compound, space group, method, result
Pa3Be2Si4, "C2/m, No. 12", r2SCAN meta-GGA, bare conduction-electron plasma energy Ep 3.17 eV; smallest principal value of unscreened ħω_p 2.83 eV; first (lowest) plasmon energy 16.69 eV; solar absorptance of an opaque sample 45 %; visible light transmission (VLT) through a 10 nm film 30 %; hyperbolic window width 0.00 eV
Mg7Ga3, C2/m, r2SCAN meta-GGA, bare conduction-electron plasma energy Ep 6.13 eV; smallest principal value of unscreened ħω_p 5.85 eV; first (lowest) plasmon energy 12.43 eV; Q_LSP (−ε′/ε″) at 633 nm 0.93; solar absorptance of an opaque sample 20 %; visible light transmission (VLT) through a 10 nm film 13 %
Mg2Ru5B4, "Pbam, No. 55", r2SCAN meta-GGA, "bare conduction-electron plasma energy Ep 3.21 eV; smallest principal value of unscreened ħω_p 2.44 eV; solar absorptance of an opaque sample 50 %; visible light transmission (VLT) through a 10 nm film 23 %; mean ε2 over 800–2500 nm (interband only, no Drude term) 18"
AgIn3Bi2, "Cmcm, No. 63", r2SCAN+rVV10, bare conduction-electron plasma energy Ep 5.15 eV; smallest principal value of unscreened ħω_p 4.27 eV; first (lowest) plasmon energy 11.12 eV; Q_LSP (−ε′/ε″) at 633 nm 0.63; solar absorptance of an opaque sample 25 %; visible light transmission (VLT) through a 10 nm film 11 %
TaIr2Ge2, "Pnnm, No. 58", r2SCAN meta-GGA, bare conduction-electron plasma energy Ep 1.88 eV; smallest principal value of unscreened ħω_p 0.70 eV; first (lowest) plasmon energy 23.47 eV; solar absorptance of an opaque sample 51 %; visible light transmission (VLT) through a 10 nm film 19 %; hyperbolic window width 0.14 eV
CaPd2Ag4, I4/mmm, r2SCAN meta-GGA, bare conduction-electron plasma energy Ep 5.00 eV; smallest principal value of unscreened ħω_p 4.39 eV; first (lowest) plasmon energy 7.92 eV; Q_LSP (−ε′/ε″) at 633 nm 0.74; solar absorptance of an opaque sample 34 %; visible light transmission (VLT) through a 10 nm film 38 %
HfZr2C3, P-3m1, r2SCAN meta-GGA, "bare conduction-electron plasma energy Ep 3.39 eV; first (lowest) plasmon energy 16.25 eV; solar absorptance of an opaque sample 52 %; visible light transmission (VLT) through a 10 nm film 32 %; hyperbolic window width 0.00 eV; mean ε2 over 800–2500 nm (interband only, no Drude term) 25"
CaYPd4, F-43m, r2SCAN meta-GGA, "bare conduction-electron plasma energy Ep 3.85 eV; first (lowest) plasmon energy 8.28 eV; Q_LSP (−ε′/ε″) at 633 nm 0.26; solar absorptance of an opaque sample 40 %; visible light transmission (VLT) through a 10 nm film 27 %; mean ε2 over 800–2500 nm (interband only, no Drude term) 40"
Rh5In6, Immm, r2SCAN meta-GGA, bare conduction-electron plasma energy Ep 3.92 eV; smallest principal value of unscreened ħω_p 3.27 eV; first (lowest) plasmon energy 12.43 eV; Q_LSP (−ε′/ε″) at 633 nm 0.18; solar absorptance of an opaque sample 43 %; visible light transmission (VLT) through a 10 nm film 35 %
Y2RuPdGa4, "Amm2, No. 38", r2SCAN meta-GGA, bare conduction-electron plasma energy Ep 3.82 eV; smallest principal value of unscreened ħω_p 3.20 eV; first (lowest) plasmon energy 14.40 eV; Q_LSP (−ε′/ε″) at 633 nm 0.00; solar absorptance of an opaque sample 43 %; visible light transmission (VLT) through a 10 nm film 30 %
Hf2RhIrGe2, Pmc21, r2SCAN meta-GGA, bare conduction-electron plasma energy Ep 2.91 eV; smallest principal value of unscreened ħω_p 2.59 eV; first (lowest) plasmon energy 21.21 eV; solar absorptance of an opaque sample 50 %; visible light transmission (VLT) through a 10 nm film 24 %; hyperbolic window width 0.00 eV
Mg6Ga5Al, "Immm, No. 71", r2SCAN meta-GGA, bare conduction-electron plasma energy Ep 8.36 eV; smallest principal value of unscreened ħω_p 7.58 eV; first (lowest) plasmon energy 13.24 eV; Q_LSP (−ε′/ε″) at 633 nm 0.70; solar absorptance of an opaque sample 18 %; visible light transmission (VLT) through a 10 nm film 15 %
Y2Au2Zn3, C2/m, r2SCAN meta-GGA, bare conduction-electron plasma energy Ep 4.18 eV; smallest principal value of unscreened ħω_p 3.32 eV; first (lowest) plasmon energy 12.90 eV; Q_LSP (−ε′/ε″) at 633 nm 0.70; solar absorptance of an opaque sample 34 %; visible light transmission (VLT) through a 10 nm film 33 %
Sc5RuPt4, "P4/mmm, No. 123", r2SCAN meta-GGA, bare conduction-electron plasma energy Ep 6.05 eV; smallest principal value of unscreened ħω_p 5.96 eV; first (lowest) plasmon energy 11.98 eV; Q_LSP (−ε′/ε″) at 633 nm 0.88; solar absorptance of an opaque sample 36 %; visible light transmission (VLT) through a 10 nm film 49 %
SrAg3S3, "R-3, No. 148", r2SCAN meta-GGA, bare conduction-electron plasma energy Ep 2.06 eV; smallest principal value of unscreened ħω_p 1.32 eV; first (lowest) plasmon energy 1.51 eV; spectral width of the transmission window above the plasmon 1.75 eV; solar absorptance of an opaque sample 72 %; visible light transmission (VLT) through a 10 nm film 94 %
Sc2OsPt, "Fm-3m, No. 225", r2SCAN meta-GGA, "bare conduction-electron plasma energy Ep 3.54 eV; first (lowest) plasmon energy 12.66 eV; Q_LSP (−ε′/ε″) at 633 nm 0.66; solar absorptance of an opaque sample 37 %; visible light transmission (VLT) through a 10 nm film 40 %; mean ε2 over 800–2500 nm (interband only, no Drude term) 67"
Ca2Au4InGe3, P-4m2, r2SCAN meta-GGA, bare conduction-electron plasma energy Ep 5.29 eV; smallest principal value of unscreened ħω_p 5.14 eV; first (lowest) plasmon energy 12.47 eV; Q_LSP (−ε′/ε″) at 633 nm 0.36; solar absorptance of an opaque sample 38 %; visible light transmission (VLT) through a 10 nm film 37 %
Ta3Mo3B4, "Amm2, No. 38", r2SCAN meta-GGA, "bare conduction-electron plasma energy Ep 4.23 eV; smallest principal value of unscreened ħω_p 3.97 eV; solar absorptance of an opaque sample 42 %; visible light transmission (VLT) through a 10 nm film 19 %; hyperbolic window width 0.00 eV; mean ε2 over 800–2500 nm (interband only, no Drude term) 41"
SrIr2Zn3, Cmcm, r2SCAN meta-GGA, bare conduction-electron plasma energy Ep 3.35 eV; smallest principal value of unscreened ħω_p 2.27 eV; first (lowest) plasmon energy 12.72 eV; Q_LSP (−ε′/ε″) at 633 nm 0.05; solar absorptance of an opaque sample 43 %; visible light transmission (VLT) through a 10 nm film 34 %
HfFeRh4Zn2, "P4/mmm, No. 123", r2SCAN meta-GGA, bare conduction-electron plasma energy Ep 3.38 eV; smallest principal value of unscreened ħω_p 2.87 eV; first (lowest) plasmon energy 14.05 eV; solar absorptance of an opaque sample 44 %; visible light transmission (VLT) through a 10 nm film 19 %; hyperbolic window width 0.00 eV
La2MgCoTe, "P4/mmm, No. 123", r2SCAN+rVV10, bare conduction-electron plasma energy Ep 3.59 eV; smallest principal value of unscreened ħω_p 3.47 eV; first (lowest) plasmon energy 12.31 eV; solar absorptance of an opaque sample 53 %; visible light transmission (VLT) through a 10 nm film 40 %; hyperbolic window width 0.00 eV
Au2Sb, "Cmcm, No. 63", r2SCAN meta-GGA, bare conduction-electron plasma energy Ep 6.82 eV; smallest principal value of unscreened ħω_p 6.33 eV; first (lowest) plasmon energy 12.14 eV; Q_LSP (−ε′/ε″) at 633 nm 1.0; solar absorptance of an opaque sample 24 %; visible light transmission (VLT) through a 10 nm film 22 %
NbW6Mo, "Cmmm, No. 65", r2SCAN meta-GGA, bare conduction-electron plasma energy Ep 7.24 eV; first (lowest) plasmon energy 15.47 eV; Q_LSP (−ε′/ε″) at 633 nm 0.03; solar absorptance of an opaque sample 37 %; visible light transmission (VLT) through a 10 nm film 18 %; hyperbolic window width 0.00 eV
Pd3Sn2Sb, "Cmcm, No. 63", r2SCAN meta-GGA, bare conduction-electron plasma energy Ep 5.56 eV; smallest principal value of unscreened ħω_p 5.48 eV; first (lowest) plasmon energy 14.53 eV; Q_LSP (−ε′/ε″) at 633 nm 0.76; solar absorptance of an opaque sample 30 %; visible light transmission (VLT) through a 10 nm film 30 %